crystal  space group  case  functional  remark  result
LiF2H  P6_3/mmc, hexagonal  neutral point defect H_{i}, 32-atom cell  r2SCAN+rVV10  -  net spin magnetisation per cell 1 μB; max. atomic spin moment ms 0.395 μB
Fe3As  Pm-3n, cubic  point defect Si_{As}, 1 in 8  PBEsol  doubtful  net spin magnetisation per cell 54.02 μB
Mg2CdZn5O8  P3m1  neutral Zn vacancy (site 2 of 5), 64-atom cell  TM  doubtful: the moment doesn't fit the electron count, so bands are partly filled on this k-mesh  net spin magnetisation per cell 1.751 μB; max. atomic spin moment ms 0.365 μB
NaLa2FeO6  R-3  Mn substituting for Fe, 1 in 4  r²SCAN  -  net spin magnetisation per cell 11 μB; max. atomic spin moment ms 2.494 μB
In5GaAlP7  R3m  neutral Al-on-P antisite (site 3 of 7), 42-atom cell  r2SCAN+D3(BJ)-ATM  doubtful  net spin magnetisation per cell 0.248 μB; max. atomic spin moment ms 0.035 μB
YInO3  P6_3cm, hexagonal  point defect Dy_{Y} (site 2 of 2), 1 in 6  r²SCAN  -  net spin magnetisation per cell 5 μB; max. atomic spin moment ms 4.833 μB
AgSbGa2S5  -  Ru substituting for Sb in a sheet, 1 in 4  r²SCAN  doubtful  net spin magnetisation per cell 0.970 μB
Ta2O5  Pmmn, orthorhombic  point defect Rh_{Ta}, 12.5% Rh  LDA  -  net spin magnetisation per cell 2 μB; max. atomic spin moment ms 0.822 μB
La2ScAlO6  P2_1/c, monoclinic  point defect Pb_{Al}, 1 in 4  PBEsol  doubtful  net spin magnetisation per cell 0.105 μB; max. atomic spin moment ms 0.021 μB
TlBr2I  P63/mmc  S substituting for I, 1 in 8  PBEsol  -  net spin magnetisation per cell 1.001 μB; max. atomic spin moment ms 0.421 μB
monoclinic CoGeO3  -  point defect Al_{Ge}, 1 in 8  r2SCAN+rVV10  -  net spin magnetisation per cell 25 μB; max. atomic spin moment ms 2.760 μB
HfPt6Cu  P4/mmm, tetragonal  point defect Ni_{Cu}, 1 in 4  r²SCAN  doubtful  net spin magnetisation per cell 1.635 μB